Simulation summary

PET-OMAD-S (machine-learned potential) predicts that BiKSTe (R3m, no. 160) has an isotropic shear modulus μ (Hill approximation) of 17.93 GPa, a modulus of elasticity (Hill average) of 44.95 GPa, a C11 of 58.39 GPa, a C12 of 16.40 GPa, a C13 of 19.10 GPa and a C33 of 47.97 GPa.
MS0 gives Sr2CdPAs (Cmc21) (remark: doubtful: it includes the strain energy of another functional's geometry) a formation energy from the elements of -1.0 eV atom⁻¹.